Calculated properties

At the transition-state theory on rev-vdW-DF2//r2SCAN+rVV10 level, the reaction Ru(tmm)(CO)3 → C7H5O3Ru* + H* (by C-H scission; Ru(tmm)(CO)3 = tricarbonyl(trimethylenemethane)ruthenium) at a full inhibitor layer of benzaldehyde (bound by benzaldehyde → C7H5O* + ½ H2; 2.5 per nm²), less one molecule per cell, on Ru (0001), bare (1.57 nm² surface unit cell, gas-phase pressure of 10 Pa) (remark: not checked against measurements; assumes that the H is carried off; with estimated vibrations) shows a log10 of the net rate per site in s⁻¹, ignoring competing reactions (150 °C) of 0.0, a log10 of the net rate per site in s⁻¹, ignoring competing reactions (250 °C) of -0.3 and a log10 of the net rate per site in s⁻¹, ignoring competing reactions (350 °C) of -0.4.